{"formula": "aqueous cleavage of the Si-O bond of Si(OH)2-O in the ring Si(OH)2O(SiH2O) (a cluster model of strained SiO2) by HF2⁻ with NH4⁺", "case": "1 M pre-complexed etchant, +3 explicit H2O, associative route", "xc": "PBE0-D3(BJ)/SMD//B3LYP-D4", "remark": "this method missed its lab check", "overall free-energy barrier ΔG‡ (25 °C, largest climb from the reactants or any earlier minimum) [kJ/mol]": 27.3, "common logarithm of the transition-state theory (TST) rate per bond per second with 1 molar pre-associated etchant at 25 °C": 8.0}
{"formula": "bare (0001)-oriented ruthenium surface", "case": "O atom (in C5O5W; bonded to C; one of 3 alike) of the adsorbed product of the step W(CO)6 → W(CO)5* + CO*, areal coverage of 0.99 per square nanometer", "xc": "r2SCAN ΔSCF on r2SCAN+rVV10 geometries", "remark": "its lab check passed, but had no case like this; the product may have lower forms; a charge-transfer final state, so the main line may lie higher", "binding energy of the O 1s photoemission line (zero at the Fermi level, calibrated using one measured line) [eV]": 532.47}
{"formula": "P42/nmc-phase Hf0.5Zr0.5O2 whose cation sites are 18.8% Ho and whose O sites are 4.69% vacant, the vacancies compensating the dopant", "case": "no applied stress, one SQS realization with cell contents Hf13Zr13Ho6O61", "xc": "DFT (PBEsol)", "remark": "not checked against measurements; the tetragonal cell is distorted, and is tetragonal only on average; nearer to cubic than to tetragonal", "average high-frequency dielectric constant ε_∞": 5.16}
{"formula": "amorphous Ga-Zn oxide (Ga:Zn = 2:1)", "case": "O atom (bonded to 1 Ga and 3 Zn; 3.96 Å from the defect) at interstitial H (charge -1; as a hydroxyl; nearest metals Zn at 2.3 Å, Ga at 2.4 Å, Ga at 2.5 Å, Ga at 2.7 Å and Ga at 2.8 Å)", "xc": "LAK on r2SCAN geometries", "remark": "such values missed their lab check; a learned potential made the glass; metals trap two of the electrons; includes a lasting rearrangement of the glass", "¹⁷O quadrupole coupling C_Q (eQV_zz/h) [MHz]": -2.53}